Crystal; Space group; System; Functional; Remark; Result
hexagonal La2O3; P-3m1; Al on La's site next to Y on La's site, charge -1, spin 1/2, about Cs symmetry, nucleus: La with 7 O at 2.36 to 2.72 Å, 6.96 Å from the atom with the most spin; DD-PBE0 on HSE06 geometries; -; net spin on the atom (in its Voronoi cell) 0.004 electrons
amorphous InGaO_x (In/Ga = 2/1); -; "In atom (bonded to 6 O; 3.45 Å from the defect) at interstitial H (charge -1; as H on metal; nearest metals Ga at 1.6 Å, In at 2.1 Å, In at 2.6 Å, In at 3.2 Å and In at 3.5 Å)"; HSE06 on r²SCAN geometries; "such values missed their lab check, which had only other elements; a learned potential made the glass; usually not the lowest form at this charge"; quadrupole coupling C_Q of ¹¹⁵In 207 MHz
single O atom adsorbed on Ir(211) with 1.6 preadsorbed hexafluoroacetylacetonate ligands per nm²; -; 1.82 nm² cell, hfac: hexafluoroacetylacetonate; RPBE//rev-vdW-DF2; the same calculation in rev-vdW-DF2 missed its lab check on clean surfaces; formation energy (against H2O(g) and H2(g)) 0.21 eV
gaseous Ru(vtms)(CO)4; -; name: tetracarbonyl(vinyltrimethylsilane)ruthenium; ωB97M-V without VV10//ωB97X-D3(BJ); not checked against measurements; mean static electronic polarizability 27.0 Å³
non-crystalline In–Ga–Zn oxide with [In]:[Ga]:[Zn] = 2:1:2; -; "O atom (of a hydroxyl; neighbours Zn at 2.03 Å (which has 4 O), In at 2.08 Å (5 O); H at 0.973 Å; 0.97 Å from the defect) at an O vacancy holding two H (charge +2; as one H on metal and a hydroxyl; the missing O was bonded to 2 In and 1 Zn; nearest metals In at 1.8 Å, Zn at 2.5 Å, Zn at 2.7 Å, In at 2.8 Å and Zn at 3.2 Å)"; r²SCAN ΔSCF; "a learned potential made the glass; the structure isn't a minimum in HSE06; includes a lasting rearrangement of the glass; without the cell's charged background, about 0.2 eV higher per unit of positive charge"; core-level O 1s binding-energy shift (relative to its element's mean in the defect-free film) 1.43 eV
perovskite (BaTiO3)_8 containing 2 Ba-site Y and 2 Ti-site Al; -; one SQS cell, no residual stress, Cm, pseudocubic axes a ≤ b ≤ c, single domain, 0 K, strain held fixed; DFT (LDA); "the same calculation in r2SCAN+rVV10 missed its lab check; the cell is polar, so this may be a frozen ferroelectric's response"; "lowest principal static permittivity 37.0; middle principal static permittivity 96.8; highest principal static permittivity 101"
O_i in a-Ga-Zn-O (Ga:Zn = 5:1); -; site whose charge-0 minimum is a peroxide ion, with an Ga neighbour at 1.89 Å for one O and Ga neighbours at 1.93 and 1.96 Å for its partner O; HISS; "a learned potential made the glass; not checked against measurements, and a related check on crystals missed; a single hole may be bound too weakly; one site in one model; a lower form of another sort isn't counted"; effective correlation energy U -1.45 eV
ZnGaInO4; P2/m; Sn–vacancy complex (Sn_Ga–V_In), cation-ordered model, 6-fold O-coordinated In site, mean neighbour distance 2.19 Å, spin moment 1 μB at charge -1 and 0 μB at charge -2; DFT-r2SCAN; "the same atoms are lower as another defect; such values missed their lab check"; "relaxation energy (charge -1, from the geometry of charge -2) 0.35 eV; Huang Rhys factor (charge -1, from the geometry of charge -2) 7.0; effective phonon energy (charge -1, along the -1/-2 configuration coordinate) 26 meV; relaxation energy (charge -2, from the geometry of charge -1) 0.40 eV; Huang Rhys factor (charge -2, from the geometry of charge -1) 8.3; effective phonon energy (charge -2, along the -1/-2 configuration coordinate) 32 meV"
bare a-Al2O3; -; "C atom (bonded to 3 H and Ga; one of 2 alike) of intact adsorbed GaMe3, surface coverage 0.90 nm⁻²"; r²SCAN+rVV10; "one small patch, and a learned potential made the glass; partly dissociated, with a bond stretched by over 18%; at best metastable, as a reacted form is lower"; "bond length C-H 1.09 Å; bond length C-Ga 1.94 Å; height above the adsorbate-free surface's top heavy atom 2.4 Å"
2H-MoTe2 (P63/mmc) with Ta on 2% of the Mo sites (2.6×10²⁰ cm⁻³); -; bulk layered crystal, periodic array of neutral dopants, at the undoped r2SCAN+rVV10 lattice, no spin-orbit coupling; TASK on r²SCAN+rVV10 geometries; the same calculation in HSE06 missed its lab check; "optical effective mass along c (undoped host with as many holes in rigid bands) 1.67 m_e; optical effective mass perpendicular to c (undoped host with as many holes in rigid bands) 0.932 m_e"
wurtzite GaN with 33.3% Nd on the cation sublattice; -; stress-free, Ga32Nd16N48 SQS supercell, one configuration; DFT-r2SCAN; the same calculation in r2SCAN+rVV10 missed its lab check; "optical permittivity perpendicular to c 6.61; optical permittivity along c 6.58"
bare monoclinic-phase ZrO2 (-111) substrate; -; "C atom (bonded to H, 2 C and Co; one of 5 alike) of intact adsorbed CoCp(CO)2, surface coverage 0.75 nm⁻²"; r²SCAN+rVV10; -; "bond length C-H 1.08 Å; shortest bond length C-C 1.41 Å; longest bond length C-C 1.43 Å; bond length C-Co 2.08 Å; height above the adsorbate-free surface's top heavy atom 3.7 Å"
amorphous InZnO_x (In/Zn = 1/5); -; "O atom (bonded to 2 In and 1 Zn; to 2 In and 2 Zn without the defect; 2.76 Å from the defect) at an O vacancy holding one H (charge -1; as H on metal; the missing O was bonded to 2 In and 1 Zn; nearest metals In at 1.7 Å, Zn at 1.8 Å, In at 2.6 Å, Zn at 2.8 Å and In at 3.0 Å)"; DFT-r2SCAN; "such values missed their lab check; a learned potential made the glass; it may ionize in a larger cell; metals trap two of the electrons, and in HSE06 such forms are almost never as stable as charge +1; the sign means little, as η is near 1"; "quadrupole coupling C_Q of ¹⁷O 2.28 MHz; field-gradient asymmetry η 0.95"
Si–Si cleavage through H3PO4-assisted water attack on SiH(SiH3)F-SiH3 (a molecular model of silicon) in aqueous solution; -; 1 M etchant, 3 more waters treated explicitly, associative channel; r²SCAN-D4/SMD//B3LYP-D4; this method missed its lab check; "Gibbs energy of the reactant complex relative to the separated reactants (25 °C) 13.7 kJ/mol; Gibbs energy of the first transition state relative to the separated reactants (Si-O forms and H transfer, 25 °C) 68.3 kJ/mol; Gibbs energy of the first intermediate relative to the separated reactants (adduct, 25 °C) 60.0 kJ/mol; Gibbs energy of the second transition state relative to the separated reactants (Si-Si breaks, 25 °C) 99.3 kJ/mol; Gibbs energy of the second intermediate relative to the separated reactants (with the bond broken and a new group on the center, 25 °C) 93.7 kJ/mol; Gibbs energy of the product complex relative to the separated reactants (25 °C) -68.6 kJ/mol"
bixbyite In2O3; Ia-3; Ti–Zn complex (Ti_In–Zn_In), charge +1, spin 1/2, on the In site with 6 O at a mean 2.19 Å and the In site with 6 O at a mean 2.19 Å, about C1 symmetry, nucleus: O with 3 In at 2.16 to 2.26 Å, with the most spin; DFT-HSE06; a lower, rearranged state exists; net p spin on the atom (in its PAW sphere) 0.669 electrons
non-crystalline In–Ga–Zn oxide with [In]:[Ga]:[Zn] = 3:1:2; -; "Ga atom (bonded to 4 O; 3.24 Å from the defect) at interstitial H (charge +1; as a hydroxyl; nearest metals Zn at 2.3 Å, Zn at 2.5 Å, Zn at 2.8 Å, Ga at 3.1 Å and Zn at 3.1 Å)"; DFT-r2SCAN; "not checked against measurements; a learned potential made the glass; without the cell's charged background, about 0.2 eV higher per unit of positive charge; with the core hole its sign may differ"; "initial-state Ga 1s binding-energy shift (relative to its element's mean in the defect-free film) 0.08 eV; initial-state Ga 1s binding-energy shift (relative to the same atom without the defect) 0.04 eV"
CHCCHCCF2 on the Al/Cu-terminated (101) facet of the θ phase of CuAl2; -; -; RPBE//rev-vdW-DF2; the same calculation in rev-vdW-DF2 missed its lab check; "adsorption energy (negative if bound) -1.79 eV; formation energy (against CH4(g), HF(g) and H2(g)) 9.91 eV"
complex of Ti(N(CH3)2)3(OOH) with HN(CH3)2 formed in the gas-phase protolysis of Ti(N(CH3)2)4 by H2O2; -; S = 0; ωB97X-D3(BJ); -; "H-N distance (bond that the reaction forms) 1.02 Å; H-N Mayer bond order (bond that the reaction forms) 0.94"
AlNb3; Pm-3n; suspended (111)-oriented film, 0.64 nm in thickness,, conduction along [10-1] at 300 K, 9 layers of atoms, each face ending in aluminum; PBEsol on rescaled r²SCAN geometries; not checked against measurements; "ballistic conductance per width 3.62 G₀/nm; ballistic conductance per cross-sectional area 0.443 ×10¹⁵ S/m²; ratio to the bulk's ballistic conductance per area 0.446; ratio to the bulk's conductivity (at the same constant relaxation time) 0.342"
adjacent substitutional niobium (on the molybdenum site) and oxygen (on the selenium site) in free-standing monolayer 2H-MoSe2; -; -; DFT-HSE06; -; "most stable charge with Fermi level in mid gap -1 e; highest stable charge 0.00 e; lowest stable charge -1 e"
aqueous SiF3-N(CH3)SiH3 + H3PO4 reaction (Si–N cleavage, SiCN cluster model); -; 1 M etchant, 3 more waters treated explicitly, associative channel; r²SCAN-D4/SMD//B3LYP-D4; this method missed its lab check; "Gibbs energy of the reactant complex relative to the separated reactants (25 °C) 27.6 kJ/mol; Gibbs energy of the first transition state relative to the separated reactants (Si-O forms, 25 °C) 33.5 kJ/mol; Gibbs energy of the first intermediate relative to the separated reactants (adduct, 25 °C) 13.1 kJ/mol; Gibbs energy of the second transition state relative to the separated reactants (H transfer, 25 °C) 20.0 kJ/mol; Gibbs energy of the second intermediate relative to the separated reactants (adduct, 25 °C) -20.9 kJ/mol; Gibbs energy of the third transition state relative to the separated reactants (Si-O forms, 25 °C) 8.3 kJ/mol"
ZnS; F-43m; Cu_Zn substitutional defect at a 30° Shockley partial with Zn core, Burgers vector 1/6⟨112⟩, line along ⟨110⟩, glide plane (111), core structure: glide set, unreconstructed, one defect per 15.2 Å of line; dielectric-dependent r²SCAN hybrid on r²SCAN geometries; "the same calculation in r2SCAN missed its lab check in Si; includes the potential of a charged line, which depends on the cell"; binding energy to the dislocation (positive if they attract, charge -1) 1.15 eV
N diffusion along the coincidence interface of Rh(111) with N-terminated TiN(111); -; 16:13 supercell match, relative rotation 13.9°, with the strain (-0.4% and -0.4%) applied to TiN; RPBE; "the same calculation in r2SCAN missed its lab check; an idealized interface"; "activation energy including any defect formation (along [-101]) 1.28 eV; activation energy including any defect formation (along [1-21]) 1.28 eV; activation energy in the easiest direction minus the bulk's 0.15 eV; activation energy in the easiest direction minus the bulk's, plus the segregation energy -0.38 eV"
single S atom on a pristine freestanding 1H-WSe2 monolayer; -; -; r²SCAN+rVV10; "bonds of the sheet break open; the guest pulls one of the sheet's atoms from its place; a trap on the path costs more to leave; the atom probably desorbs more easily than it passes"; zero-point correction to the barrier to pass through the sheet from where it lands 0.03 eV